First-principles data

MoO7P2 (P21/c) by r2SCAN+U -> slope of Eg versus pressure 5.3 meV/GPa, calculated bandgap volume deformation potential αV -0.42 eV, normalized volume derivative of the magnetic moment, (V/M)(dM/dV) 0.10, K 80.5 GPa
Ag2GeS3 (Cmc21) by r²SCAN -> slope of Eg versus pressure 31.9 meV/GPa, calculated bandgap volume deformation potential αV -1.77 eV, calculated volume deformation potential of the minimum direct band gap -2.21 eV, K 55.6 GPa
Na3NiH5 (sodium nickel hydride) (Cmcm) by r²SCAN -> slope of Eg versus pressure -6.0 meV/GPa, calculated bandgap volume deformation potential αV 0.20 eV, calculated volume deformation potential of the minimum direct band gap -0.62 eV, K 33.0 GPa
BaF2O5TeW (P21/c) by r²SCAN -> slope of Eg versus pressure -65.6 meV/GPa, calculated bandgap volume deformation potential αV 2.66 eV, calculated volume deformation potential of the minimum direct band gap 2.66 eV, K 40.6 GPa